compound; space group; case; theory; remark; result
Li2ZnSi (lithium zinc silicide); P63/mmc; structure optimized with r2SCAN; DFT (PBEsol); -; "resistivity–mean free path product for transport along a, constant-λ approximation 28.8 ×10⁻¹⁶ Ω m²; resistivity–mean free path product for transport along c, constant-λ approximation 122 ×10⁻¹⁶ Ω m²; ρ0λ from the directionally averaged conductivity in the constant-mean-free-path approximation 38.6 ×10⁻¹⁶ Ω m²"
Ba-Pt-Sn compound BaPtSn3; I4mm; structure optimized with r2SCAN; r2SCAN meta-GGA; -; "resistivity–mean free path product for transport along a, constant-λ approximation 19.6 ×10⁻¹⁶ Ω m²; resistivity–mean free path product for transport along c, constant-λ approximation 25.8 ×10⁻¹⁶ Ω m²; ρ0λ from the directionally averaged conductivity in the constant-mean-free-path approximation 21.3 ×10⁻¹⁶ Ω m²"
V2H (vanadium hydride); I41/amd; structure optimized with r2SCAN; r2SCAN meta-GGA; -; "resistivity–mean free path product for transport along a, constant-λ approximation 6.86 ×10⁻¹⁶ Ω m²; resistivity–mean free path product for transport along c, constant-λ approximation 10.1 ×10⁻¹⁶ Ω m²; ρ0λ from the directionally averaged conductivity in the constant-mean-free-path approximation 7.67 ×10⁻¹⁶ Ω m²"
Li-Pd-Ga compound LiPdGa2; Fm-3m; structure optimized with r2SCAN; DFT (PBEsol); -; ρ₀λ product (constant mean free path approximation) 11.0 ×10⁻¹⁶ Ω m²
C16 Zr2Ni; -; structure optimized with r2SCAN; HSE06 hybrid DFT; -; "resistivity–mean free path product for transport along a, constant-λ approximation 14.8 ×10⁻¹⁶ Ω m²; resistivity–mean free path product for transport along c, constant-λ approximation 19.1 ×10⁻¹⁶ Ω m²; ρ0λ from the directionally averaged conductivity in the constant-mean-free-path approximation 16.0 ×10⁻¹⁶ Ω m²"
Chevrel phase LuMo6S8; -; structure optimized with r2SCAN; r2SCAN meta-GGA; -; "resistivity–mean free path product for transport along a, constant-λ approximation 107 ×10⁻¹⁶ Ω m²; resistivity–mean free path product for transport along c, constant-λ approximation 22.4 ×10⁻¹⁶ Ω m²; ρ0λ from the directionally averaged conductivity in the constant-mean-free-path approximation 47.3 ×10⁻¹⁶ Ω m²"
ScRu3C (scandium ruthenium carbide); Pm-3m; structure optimized with r2SCAN; r2SCAN meta-GGA; -; ρ₀λ product (constant mean free path approximation) 13.0 ×10⁻¹⁶ Ω m²
LaNi2B2C; I4/mmm; structure optimized with r2SCAN; LAK; -; "resistivity–mean free path product for transport along a, constant-λ approximation 10.5 ×10⁻¹⁶ Ω m²; resistivity–mean free path product for transport along c, constant-λ approximation 19.9 ×10⁻¹⁶ Ω m²; ρ0λ from the directionally averaged conductivity in the constant-mean-free-path approximation 12.5 ×10⁻¹⁶ Ω m²"
Ti6O (titanium oxide); P-31m; structure optimized with r2SCAN; LAK; -; "resistivity–mean free path product for transport along a, constant-λ approximation 24.9 ×10⁻¹⁶ Ω m²; resistivity–mean free path product for transport along c, constant-λ approximation 12.4 ×10⁻¹⁶ Ω m²; ρ0λ from the directionally averaged conductivity in the constant-mean-free-path approximation 18.6 ×10⁻¹⁶ Ω m²"
B27 TiSi; -; -; TASK; not checked against measurements; "resistivity–mean free path product for transport along a, constant-λ approximation 32.5 ×10⁻¹⁶ Ω m²; (ρ₀λ)_b, constant mean free path 30.2 ×10⁻¹⁶ Ω m²; resistivity–mean free path product for transport along c, constant-λ approximation 32.9 ×10⁻¹⁶ Ω m²; orientation-averaged ρ₀λ figure of merit in the constant-mean-free-path approximation 31.8 ×10⁻¹⁶ Ω m²"
Ir; -; -; HSE06 hybrid DFT; not checked against measurements; ρ₀λ product (constant mean free path approximation) 3.91 ×10⁻¹⁶ Ω m²
LuHCl; R-3m; r2SCAN structure; r2SCAN meta-GGA; without dispersion, so weakly bound layers or chains may lie too far apart; "resistivity–mean free path product for transport along a, constant-λ approximation 55.0 ×10⁻¹⁶ Ω m²; resistivity–mean free path product for transport along c, constant-λ approximation 1290 ×10⁻¹⁶ Ω m²; ρ0λ from the directionally averaged conductivity in the constant-mean-free-path approximation 80.8 ×10⁻¹⁶ Ω m²"